Computed values

Within rev-vdW-DF2, the band of the O-H stretch of hydrogen-bonded OH bonded to two Al and Hf (2 modes per cell) at the reacting site before the step O-H* + O-Hf(OH)3* → (O)2Hf(OH)2* + H2O (earlier: HfCl4 binds at O-H and loses Cl as HCl, then H2O replaces the grafted group's Cl with OH, releasing HCl (three times)) on hydroxyl-covered (0001) face of alpha-Al$_{2}$O$_{3}$ with 15.3 bridged OH groups/nm² (1.4 nm² per periodic cell) (remark: such values missed their lab check in r2SCAN+rVV10) is found to have an intensity-weighted band centre (harmonic) of 3274 cm-1.

Within DFT-r2SCAN, interstitial I in RuAl (Pm-3m) (I takes a site of Al and pushes that atom out, under 1 bar each of HI and H2, if no compound forms) (remark: not checked against measurements; the lowest interstitial has a host atom off its site, which may take a high barrier to reach; the small cell strains the interstitial, raising its energy) is found to have a log₁₀ c$_{eq}$ (dissolved I atoms per host atom, T = 100 °C) of -118.8, a log₁₀ c$_{eq}$ (dissolved I atoms per host atom, T = 400 °C) of -67.8 and a log₁₀ c$_{eq}$ (dissolved I atoms per host atom, T = 800 °C) of -44.1.

Within RPBE on r2SCAN geometries, titanium diffusing by the vacancy mechanism in Al1 Rh1 (Pm$\bar{3}$m, no. 221) (on the Rh sublattice, in a pair with one Rh vacancy) (remark: not checked against measurements; an upper bound; activation energies built on it missed their lab check) is found to have a migration energy for three-dimensional diffusion of 3.28 eV and a peak energy of the highest impurity–vacancy exchange step, measured from the most strongly bound impurity–vacancy pair of 2.21 eV.

Within r2SCAN with half a core hole, an O atom (neighbours Ga at 1.79 Å (which has 4 O), In at 2.08 Å (5 O), In at 2.11 Å (6 O)) in In-Ga-Zn oxide (amorphous, 2:3:1 metal atomic ratio) (melt-quench model no. 8, without defects, 1 eV smearing, energy calibration from the experimental ZnO peak position) (remark: not checked against measurements; a learned potential made the glass) is found to have a peak absorption cross section at the oxygen K edge (1st peak out of 3) of 1.23 Mb, an absolute height of the 2nd of 3 peaks in the oxygen K-edge absorption spectrum of 1.02 Mb and a σ$_{peak}$ (O K-edge XAS, peak 3 of 3) of 0.76 Mb.